Calculated properties

DFT (PBEsol) predicts that β-Sn3N4 in P63/m has a lattice constant a of 8.832 Å, a lattice constant c of 3.436 Å, a density of 5.897 g/cm³, a mean distance to the nearest neighbour of 2.030 Å and a shortest distance between two atoms of 2.025 Å. Measurements on Sn3N4 (γ, spinel, Fd-3m) find a density of 7.42 g/cm³.